Calculated properties

AuTiZr₂ [No. 123], on the lattice of Zr2TiCu; HSE06 (remark: doubtful); Fermi-surface average of vF: 3.103 10⁵ m/s
AuAgCl6 [R-3]; CHGNet 0.3.0 (machine-learned potential) (remark: without LO-TO splitting); highest phonon wavenumber at q = 0 (without LO–TO splitting): 239 cm^-1